## Nb6ZnIn (Cmmm)
DFT-r2SCAN results
colour CIELAB (L*): 82
colour CIELAB (a*): -1
colour CIELAB (b*): 5
colour CIELAB (C*): 5

## rhombohedral Bi2AuSr4 (R-3m)
r2SCAN+rVV10 results
colour CIELAB (L*): 67
colour CIELAB (a*): -1
colour CIELAB (b*): -16
colour CIELAB (C*): 16

## orthorhombic GaCuMg2 (Cmcm)
DFT-r2SCAN results
colour CIELAB (L*): 86
colour CIELAB (a*): -1
colour CIELAB (b*): -3
colour CIELAB (C*): 3

## Ba3Pt2Sb3 (Cmcm)
r2SCAN+rVV10 results
colour CIELAB (L*): 66
colour CIELAB (a*): -2
colour CIELAB (b*): -6
colour CIELAB (C*): 6

## tetragonal Ga3Zn4AgLa2 (P-4m2)
DFT-r2SCAN results
colour CIELAB (L*): 79
colour CIELAB (a*): -2
colour CIELAB (b*): 2
colour CIELAB (C*): 3

## Zr2Ag2Zn15 (R-3m)
DFT-r2SCAN results
colour CIELAB (L*): 76
colour CIELAB (a*): 2
colour CIELAB (b*): -4
colour CIELAB (C*): 4

## orthorhombic In6Cu6La (Immm)
DFT-r2SCAN results
colour CIELAB (L*): 85
colour CIELAB (a*): -2
colour CIELAB (b*): 7
colour CIELAB (C*): 7

## hexagonal AlGaRh2Mg4 (P-6m2)
DFT-r2SCAN results
colour CIELAB (L*): 79
colour CIELAB (a*): -4
colour CIELAB (b*): -2
colour CIELAB (C*): 4